Simulation summary

Cs2CdTiSe4 [C2/c] | r²SCAN with independent particles and HSE06's gap, at 589 nm | refractive-index anisotropy Δn at 589 nm (when below the direct energy gap) 0.104 | real part of the refractive index at 589 nm (provided the direct gap exceeds the photon energy) 2.41
Li2B2S5 [Cmcm] | r²SCAN+rVV10 with independent particles and HSE06's gap, at 589 nm | refractive-index anisotropy Δn at 589 nm (when below the direct energy gap) 0.467 | real part of the refractive index at 589 nm (provided the direct gap exceeds the photon energy) 2.17
InSnBr3 [No. 63] | r²SCAN+rVV10 with independent particles and HSE06's gap, at 589 nm | refractive-index anisotropy Δn at 589 nm (when below the direct energy gap) 0.130 | real part of the refractive index at 589 nm (provided the direct gap exceeds the photon energy) 2.72
K2Al2Sb2O7 [No. 164] | r²SCAN with independent particles and HSE06's gap, at 589 nm | refractive-index anisotropy Δn at 589 nm (when below the direct energy gap) 0.074 | real part of the refractive index at 589 nm (provided the direct gap exceeds the photon energy) 1.80
BaSrCaSeO6 [F-43m] | r²SCAN with independent particles and HSE06's gap, at 589 nm | refractive-index anisotropy Δn at 589 nm (when below the direct energy gap) 0.000 | real part of the refractive index at 589 nm (provided the direct gap exceeds the photon energy) 1.91
K3NbSe4 [Pnma] | r²SCAN+rVV10 with independent particles and HSE06's gap, at 589 nm | refractive-index anisotropy Δn at 589 nm (when below the direct energy gap) 0.070 | real part of the refractive index at 589 nm (provided the direct gap exceeds the photon energy) 2.43
Na2ZnNCl [No. 123] | r²SCAN+rVV10 with independent particles and HSE06's gap, at 589 nm | refractive-index anisotropy Δn at 589 nm (when below the direct energy gap) 0.372 | real part of the refractive index at 589 nm (provided the direct gap exceeds the photon energy) 1.99
Ba3Zr2O7 [No. 139] | r²SCAN with independent particles and HSE06's gap, at 589 nm | refractive-index anisotropy Δn at 589 nm (when below the direct energy gap) 0.033 | real part of the refractive index at 589 nm (provided the direct gap exceeds the photon energy) 2.04
InAlSiS4 [I222] | r²SCAN with independent particles and HSE06's gap, at 589 nm | refractive-index anisotropy Δn at 589 nm (when below the direct energy gap) 0.020 | real part of the refractive index at 589 nm (provided the direct gap exceeds the photon energy) 2.36
NaSr2ReO6 [No. 87] | r²SCAN with independent particles and HSE06's gap, at 589 nm | refractive-index anisotropy Δn at 589 nm (when below the direct energy gap) 0.013 | real part of the refractive index at 589 nm (provided the direct gap exceeds the photon energy) 2.23
cubic SrTiO3 [Pm-3m] | r²SCAN with independent particles and HSE06's gap, at 589 nm | refractive-index anisotropy Δn at 589 nm (when below the direct energy gap) 0.000 | real part of the refractive index at 589 nm (provided the direct gap exceeds the photon energy) 2.32
Sr7Ag2Al12O24 [R3m] | r²SCAN with independent particles and HSE06's gap, at 589 nm | refractive-index anisotropy Δn at 589 nm (when below the direct energy gap) 0.080 | real part of the refractive index at 589 nm (provided the direct gap exceeds the photon energy) 1.91